Simulation summary

Q: What does BSE on r²SCAN give for C$_{2}$F$_{4}$ (TFE) (space group P2$_{1}$/c, No. 14)?
A: The linear dichroism of the C K edge is 14.60 Mb and the depth of the C K edge's first peak under the conduction band by the Bethe-Salpeter equation is 7.0 eV.